First-principles data

[HSE06 at r2SCAN's lattice] 4H-carborundum, (Sc_Si–Si_C) defect complex, 4H polytype, charge state +4, point group Cs (remark: further local modes may be missing): ⟨d(Si–C)⟩ over 3 C neighbors of the defect Si = 1.856 Å